Simulation summary

Task: estimate the LAK on r²SCAN geometries result for MgZnO₂ (Pmc2₁) with 6.25% Mo substitution for Mg (1.3×10²¹ cm⁻³) (ordered alloy, periodic array of neutral dopants, at the undoped r2SCAN lattice, site symmetry 1, no spin-orbit coupling) (remark: not checked against measurements; another form is close in energy, and other methods may prefer it).
Answer: average energy above EV of the second-lowest majority-spin Mo d-derived level in the CB 4.50 eV, second-lowest majority-spin Mo d conduction-band level bottom above the VBM 4.14 eV, top of the next-to-lowest majority-spin-channel Mo d band inside the conduction band, referenced to the VBM 5.14 eV, filling of the second-lowest majority-channel Mo d resonance in the conduction band 0.0 % and Mo weight of the second-lowest majority-spin Mo d level in the CB 60 %